First-principles data

We ran r2SCAN on Zr4AuN2 (Cmcm) and found that its bare Drude plasma energy is 3.05 eV, its minimum unscreened plasma energy over polarizations is 2.46 eV, its lowest plasmon energy is 15.27 eV, its Q_LSP (−ε′/ε″) at 633 nm is 0.02, its total solar absorptance of an opaque surface is 46 % and its T_lum (film thickness 10 nm) is 29 %.
When Ir1 Pt1 Si2 (Pmc21) is calculated with r2SCAN, the bare Drude plasma energy is 4.00 eV, the minimum unscreened plasma energy over polarizations is 2.93 eV, the lowest plasmon energy is 21.49 eV, the total solar absorptance of an opaque surface is 57 %, the T_lum (film thickness 10 nm) is 32 % and the hyperbolic spectral bandwidth Δ(ħω) is 0.37 eV.
We ran r2SCAN on Ge2 Ni1 Rh1 Sr1 (P4/nmm) and found that its bare Drude plasma energy is 4.05 eV, its minimum unscreened plasma energy over polarizations is 3.27 eV, its lowest plasmon energy is 14.35 eV, its Q_LSP (−ε′/ε″) at 633 nm is 0.35, its total solar absorptance of an opaque surface is 41 % and its T_lum (film thickness 10 nm) is 35 %.
We ran r2SCAN on S2 Se3 Te1 Y6 (C2/m) and found that its bare Drude plasma energy is 3.66 eV, its minimum unscreened plasma energy over polarizations is 3.01 eV, its lowest plasmon energy is 2.73 eV, its energy width of the transparent range above the plasmon is 0.00 eV, its Q_LSP (−ε′/ε″) at 633 nm is 1.1 and its total solar absorptance of an opaque surface is 39 %.
We ran r2SCAN on Bi2 Pd5 Sr1 (Immm) and found that its bare Drude plasma energy is 3.74 eV, its minimum unscreened plasma energy over polarizations is 3.55 eV, its Q_LSP (−ε′/ε″) at 633 nm is 0.35, its total solar absorptance of an opaque surface is 41 %, its T_lum (film thickness 10 nm) is 33 % and its hyperbolic spectral bandwidth Δ(ħω) is 0.00 eV.
When YRhIr2B (P4/mmm) is calculated with r2SCAN, the bare Drude plasma energy is 3.91 eV, the lowest plasmon energy is 14.04 eV, the total solar absorptance of an opaque surface is 49 %, the T_lum (film thickness 10 nm) is 21 %, the hyperbolic spectral bandwidth Δ(ħω) is 0.00 eV and the interband ε2 averaged over 800–2500 nm is 18.
When Al2 Ni1 Ti1 (P4/mmm) is calculated with r2SCAN, the bare Drude plasma energy is 3.83 eV, the minimum unscreened plasma energy over polarizations is 2.72 eV, the lowest plasmon energy is 17.23 eV, the Q_LSP (−ε′/ε″) at 633 nm is 0.03, the total solar absorptance of an opaque surface is 43 % and the T_lum (film thickness 10 nm) is 30 %.
We ran r2SCAN on Ga1 La1 Si1 (P63/mmc) and found that its bare Drude plasma energy is 3.06 eV, its minimum unscreened plasma energy over polarizations is 2.58 eV, its lowest plasmon energy is 13.99 eV, its Q_LSP (−ε′/ε″) at 633 nm is 0.05, its total solar absorptance of an opaque surface is 44 % and its T_lum (film thickness 10 nm) is 32 %.
When Pt3 Y2 Zn1 (Fmmm) is calculated with r2SCAN, the bare Drude plasma energy is 3.77 eV, the minimum unscreened plasma energy over polarizations is 3.44 eV, the lowest plasmon energy is 12.19 eV, the total solar absorptance of an opaque surface is 43 %, the T_lum (film thickness 10 nm) is 29 % and the hyperbolic spectral bandwidth Δ(ħω) is 0.00 eV.
We ran r²SCAN+rVV10 on Ba2PdCuSb2 (P-6m2) and found that its bare Drude plasma energy is 3.14 eV, its minimum unscreened plasma energy over polarizations is 0.20 eV, its lowest plasmon energy is 11.26 eV, its total solar absorptance of an opaque surface is 59 %, its T_lum (film thickness 10 nm) is 43 % and its hyperbolic spectral bandwidth Δ(ħω) is 0.34 eV.
We ran r²SCAN+rVV10 on Rb1 S8 Sn4 (C2/m) and found that its bare Drude plasma energy is 2.23 eV, its minimum unscreened plasma energy over polarizations is 0.13 eV, its lowest plasmon energy is 1.13 eV, its onset of interband transitions is 2.87 eV, its energy width of the transparent range above the plasmon is 1.74 eV and its total solar absorptance of an opaque surface is 78 %.
When Ag1 Ca4 Ga1 (P4/mmm) is calculated with r2SCAN, the bare Drude plasma energy is 4.28 eV, the lowest plasmon energy is 10.14 eV, the Q_LSP (−ε′/ε″) at 633 nm is 1.7, the total solar absorptance of an opaque surface is 29 %, the T_lum (film thickness 10 nm) is 56 % and the hyperbolic spectral bandwidth Δ(ħω) is 0.00 eV.